Computed values

Bi2Te2S/MoTeS bilayer by r²SCAN+rVV10 → interfacial binding energy (E_b) 15.7 meV Å⁻², interlayer distance d 3.53 Å, potential step due to the interface dipole -0.0939 eV